| Compound | Space group | Method | Formation energy from the elements [eV/atom] | experiment |
|---|---|---|---|---|
| chalcopyrite cadmium silicon diarsenide | - | LAK | -0.2 | formation enthalpy = -74.5 kJ/mol |
| Ag4Ni3Rh | R3m | PBEsol | 0.2 | - |
| Ir6ZrHf2Sc3 | Cmmm | HSE06 | -1.1 | - |
| AlFeLi2O4 | Pmn21 | PBEsol | -2.2 | - |
| Ag8Hf | I4/mmm | SevenNet-0 (machine-learned potential) | 0.0 | - |
| ZnPd4La | P-6m2 | RPA@r2SCAN | -0.7 | - |
| IrReMoGe | F-43m | PET-OMat-S (machine-learned potential) | 0.2 | - |
| Ru3In2B2 | Cmmm | PBEsol | -0.1 | - |